First-principles data

Formula & Space group & System & Functional & Magnetic moment (per 4-atom cell, at 0% shear strain) [μB] & Magnetic moment (per 4-atom cell, at 1.4% shear strain) [μB] & Magnetic moment (per 4-atom cell, at 3.5% shear strain) [μB] & Magnetic moment (per 4-atom cell, at 7% shear strain) [μB] & Magnetic moment (per 4-atom cell, at 10.5% shear strain) [μB] \\
\hline
Ni₃Al & Pm3̄m & Cu₃Au-type, simple shear on the (111) plane in the [112̄] direction, other stress components relaxed & PBEsol & 0.72 & 0.72 & 0.70 & 0.63 & 0.48 \\